First-principles data

According to rev-vdW-DF2, SiSb2Se4 (space group No. 166) has a lowest optical phonon at the zone centre (negative if imaginary) of 24.20 cm⁻¹.
According to PBEsol, Ga3AlN4 (space group R3m) has a lowest optical phonon at the zone centre (negative if imaginary) of 103.2 cm⁻¹.
At the PBEsol level, Ga2Se2Te (space group No. 109) (uniaxially strained by -1% along [001]) shows a lowest optical phonon at the zone centre (negative if imaginary) of 39.01 cm⁻¹, a mean lattice thermal conductivity at 300 K of 1.645 W/(m K), a lattice thermal conductivity across the c axis at 300 K of 1.690 W/(m K), a lattice thermal conductivity along the c axis at 300 K of 1.553 W/(m K) and a mean lattice thermal conductivity at 300 K with a single isotope of each element of 1.661 W/(m K).
According to BEEF-vdW, B19 MoRh (space group Pmma) (+2.4% uniaxial strain along [010]) has a lowest optical phonon at the zone centre (negative if imaginary) of 54.32 cm⁻¹.